Computed values

crystal  symmetry  system  functional  remark  result
corundum vanadium(III) oxide  R-3c, rhombohedral  (0001) surface plane, slab thickness = 4.7 Å  DFT (LDA)  doubtful  spin polarisation near the Fermi level 37.87 %
BiSb3Se2Te4  Cm, monoclinic  nanosheet, 1-layer-thick film  PBE+D3(BJ)  -  ionization energy 4.98 eV
Pt2Mo-type VNi2  Immm  (001) surface, 7.5 Å film  DFT-PBEsol  -  density of states within about 0.2 eV of the Fermi level 1.424 states/eV per atom
Hg5Se2Te3  Imm2, orthorhombic  (100) surface plane, slab thickness = 6.9 Å  revPBE+D3  -  electron affinity 3.80 eV
HfS4Sn  Imma, orthorhombic  (110) surface plane, slab thickness = 7.7 Å  PET-OMAD-S (machine-learned potential)  -  surface energy 0.46 J/m2
Ba2H3NO6  P-62m, hexagonal  point defect Y_Ba, site fraction 1/4  r²SCAN+rVV10  -  net spin moment of the cell 1 μB; largest spin moment on one atom 0.319 μB
BaPt5  P6/mmm, hexagonal  point defect Ag_Pt (6-fold site), with 3.33% silver  DFT-r2SCAN  -  lattice constant a 5.582 Å; lattice constant c 4.328 Å; mean distance from the doped site to its 6 nearest neighbours 2.742 Å; change in volume per atom 0.300 %
phenacite-type germanium(IV) nitride  -  -  PBE+D3(BJ)  -  computed smallest direct gap 2.412 eV